Interstitial H in zinc-blende InP (F-43m) (charge 0, spin 1/2, about C3v symmetry, nucleus: In with 4 P at 2.54 to 2.57 Å and 1 H at 2.77 Å, 4.22 Å from the atom with the most spin, mean of 3 alike) was studied in HSE06 (remark: this charge is never the stable one; the isotropic part lacks core polarization), where its isotropic hyperfine coupling constant a_iso for ¹¹⁵In equals 194 MHz and its b(¹¹⁵In) (A∥ = a + 2b) equals 5.61 MHz.
The reaction Na-O + HF → Na-F + H-O of one molecule with one Na-O bond in a-Na₂Si₂O₅ (at one 2.24 Å bond picked as typical, with the attacked Na bonded to 5 O, and the leaving O to 1 Si and 4 Na at angles of 96°, 99°, 101° and 170° to the bond, before the molecule comes) was studied in r2SCAN+rVV10 (remark: a learned potential made the glass), where its Bader charge on the attacked Na atom equals 0.88 e and its atoms-in-molecules (AIM) net charge of the leaving oxygen equals -1.62 e.
Within r²SCAN, nitrogen diffusion along the CSL heterointerface of Rh(111) and Ta-terminated TaN(0001) in the WC structure (matched at 16:13 surface cells, rotated by 13.9°, TaN strained by 1.5% and 1.5%) (remark: this method missed its lab check; an idealized interface) is found to have a Q ∥ [1̄01] (incl. any defect formation) of 2.13 eV, a Q ∥ [12̄1] (incl. any defect formation) of 2.13 eV, a minimum activation energy over directions, referenced to bulk diffusion of 0.90 eV and an activation energy of the triple product sδD_gb minus that of bulk diffusion (easiest direction) of -1.44 eV.
Within r2SCAN+rVV10, the reaction N-TiF3* + NH3 → N-TiF2(NH2)* + HF (co-reactant's ligand exchange; following N-H* + TiF4 → N-TiF3* + HF; the grafted Ti is bonded to one N of the surface) on TiN(111) capped by a complete NH layer occupying the next N layer's sites (0.93 nm² cell) is found to have a ZPE correction to the activation barrier, relative to the adsorbed state of -0.11 eV, a zero-point vibrational energy (ZPVE) correction to the TS energy, relative to the separated reactants of 0.01 eV, a zero-point vibrational energy (ZPVE) correction to the adsorption energy of the reactant before it reacts of 0.12 eV and a zero-point energy correction to the reaction energy from the separated reactants to the separated products of -0.06 eV.
Within r²SCAN, tantalum-doped TiO₂ in the anatase (I41/amd) structure (Ta on 3.12% of Ti sites, 9.1×10²⁰ Ta atoms per cm³) (periodic array of neutral dopants, at the undoped r2SCAN lattice, no spin-orbit coupling) (remark: not checked against measurements) is found to have a free electrons per dopant of 1.
Within LAK on r2SCAN geometries, a Zn atom (bonded to 4 O; 2.92 Å from the defect) at interstitial H (charge -1; as H on metal; nearest metals Ga at 1.5 Å, Zn at 2.1 Å, Ga at 2.7 Å, Zn at 2.9 Å and Ga at 3.1 Å) in amorphous GaZnO_x (Ga/Zn = 1/1) (remark: such values missed their lab check; a learned potential made the glass; usually not the lowest form at this charge) is found to have a ⁶⁷Zn quadrupole coupling C_Q (eQV_zz/h) of 20.8 MHz.
Within r2SCAN+rVV10, the reaction Se-Se + HF → Se-F + H-Se of one molecule with one Se-Se bond in a-As₂Se₃ (lowest found in a search over such bonds) (remark: this method missed its lab check on reaction energies; a learned potential made the glass; the attacked bond doesn't fully break) is found to have a net reaction energy E_rxn (reference: molecule in vacuum and empty glass matrix, negative values favorable) of 1.03 eV.
nitrogen substituting for oxygen in amorphous gallium zinc oxide with Ga:Zn = 5:1 was studied in DD-PBE0 (remark: a learned potential made the glass; not checked against measurements, and a related check on crystals missed), where its O vacancy filling energy standard deviation across sites (½N₂ as the source, initial charge 0, final charge -1, Fermi energy at the CBM) equals 0.42 eV.
(0001)-oriented wurtzite Zn₀.₆₇Mg₀.₃₃O between short-circuited rhodium-terminated RhAl(001) electrodes (8 cation planes thick, ordered alloy with zigzag chains of the rarer cation, CsCl-type RhAl strained to fit the film, abrupt single-domain model) was studied in RPBE on r2SCAN+rVV10 geometries (remark: not checked against measurements; the electrode is strained by up to 5.8%; a band edge may be pinned at the Fermi level), where its out-of-plane electric field Ez inside the film (negative if antiparallel to P) equals 1.3 MV/cm.
Within HSE06-D3(BJ)//r2SCAN+rVV10, the reaction SbH* → Sb* + H* (decomposition of an adsorbed fragment; the group's H moves to a surface Ge atom that is bonded to its site) bridging neighbouring atoms of two dimers in one row (Si and Si) on otherwise adsorbate-free Si₀.₅Ge₀.₅(001) 2×1 surface, epitaxially strained to Si (−2.0%) (2.36 nm² cell) (remark: not checked against measurements; one random arrangement of the alloy; the reference surface relaxed to a lower form) is found to have a reaction energy of 0.00 eV and a ΔEr (product at best site found) of -0.22 eV.
N_O-P_Si in hafnon (HfSiO₄) (charge +1, spin 1/2, about Cs symmetry, nucleus: P with 3 O at 1.54 Å and 1 N at 1.63 Å, part of the defect, 1.63 Å from the atom with the most spin) was studied in PBEsol on HSE06 geometries, where its spin density integrated over the atom's Voronoi cell equals 0.013 electrons.
A Si atom (bonded to 2 H and 2 Cl, and to O of the surface) of intact adsorbed SiH2Cl2 on (0001)-oriented wurtzite-phase ZnO, surface-hydroxylated to 5.6 bridging OH groups/nm² (coverage 0.92 per nm²) was studied in HSE06 ΔSCF on r2SCAN+rVV10 geometries (remark: not checked against measurements; the slab has an unscreened polarization field; at best metastable, as a reacted form is lower; a bond of the surface opens), where its chemical shift of the silicon 2p3/2 binding energy relative to Si with 2 H and 2 Cl neighbours in SiH₂Cl₂ vapour equals -3.48 eV.
Within optB88-vdW//rev-vdW-DF2, the elementary step SiH₃Cl* → SiH₃* + Cl* on tetragonal MoSi₂(112) (Si termination) with C₆H₆ pre-adsorbed at 1.8 per nm² (1.65 nm² cell) (remark: the same calculation in rev-vdW-DF2 missed its lab check on clean surfaces' barriers; an adsorbed state may be short-lived) is found to have an activation energy of the reverse reaction from the separately adsorbed products of 1.52 eV.
[Sn(OH)₆]2- + C₂H₅NO₂ = [Sn(C₂H₄NO₂)(OH)₅]2- + H₂O (aqueous) (ligand, in any protonation state: glycinate) was studied in ωB97M-V/SMD//B3LYP-D4 with no outer waters (remark: not checked against measurements, and ωB97M-V/SMD's mean absolute error on binding constants is 9.3 log units), where its decimal logarithm of the equilibrium constant K at 25 °C equals 3.8 and its standard reaction free energy ΔG° at 25 °C equals -21.9 kJ mol⁻¹.
A Zn atom (bonded to 4 O; 3.55 Å from the defect) at an O vacancy with one H 2.5 Å away (charge -1; as H on metal; the missing O was bonded to 2 Ga and 2 Zn; the metals nearest to the vacant site are Zn at 1.6 Å, Ga at 2.1 Å, Ga at 2.2 Å, Zn at 2.4 Å and Ga at 3.6 Å) in amorphous GaZnO_x (Ga/Zn = 2/1) was studied in r²SCAN (remark: such values missed their lab check; a learned potential made the glass; metals trap two of the electrons), where its ⁶⁷Zn quadrupole coupling C_Q (eQV_zz/h) equals 27.7 MHz and its asymmetry ηQ of the quadrupole coupling tensor equals 0.04.
Within PBE0-D3(BJ)//ωB97X-D3(BJ), the association complex formed by BH(CH₃)₂ and AlH₃ in the gas phase before they exchange ligands to yield BH₂CH₃ and AlH₂(CH₃) (singlet) (remark: not checked against measurements) is found to have a ΔH_298 with respect to the isolated reactants of -131.0 kJ mol⁻¹.